Simulation summary

r2SCAN+rVV10 predicts that orthorhombic YLuS₃ in No. 63 has an energy of formation of -2.5 eV per atom.